First-principles data

r2SCAN run on ScNi2Zn (Fm-3m) finished: Im ε_inter at ħω = 0.5 eV = 18, Im ε_inter at ħω = 0.75 eV = 19, Im ε_inter at ħω = 1 eV = 29, Im ε_inter at ħω = 1.25 eV = 17, Im ε_inter at ħω = 1.5 eV = 12, Im ε_inter at ħω = 2 eV = 12
r2SCAN run on Nb4CoAs (P4/mcc) finished: Im ε_inter at ħω = 3 eV = 22, Im ε_inter at ħω = 5 eV = 12
r2SCAN run on Ti3Ta2Nb2 (C2/m) finished: Im ε_inter at ħω = 0.5 eV = 105, Im ε_inter at ħω = 0.75 eV = 60, Im ε_inter at ħω = 1 eV = 39, Im ε_inter at ħω = 1.25 eV = 31, Im ε_inter at ħω = 1.5 eV = 18, Im ε_inter at ħω = 2 eV = 11
r2SCAN run on Y5ZrN6 (C2/m) finished: Im ε_inter at ħω = 0.5 eV = 6.8, Im ε_inter at ħω = 0.75 eV = 1.5, Im ε_inter at ħω = 1 eV = 0.63, Im ε_inter at ħω = 1.25 eV = 0.32, Im ε_inter at ħω = 1.5 eV = 0.19, Im ε_inter at ħω = 2 eV = 0.08